Within PBE0, AlGaSnI6 (R3) is found to have a calculated band-gap energy of 3.55 eV.
Within TPSSh, InGaSTe2 (Cc) ((001)-plane biaxial strain: -1%) is found to have a calculated band-gap energy of 1.98 eV.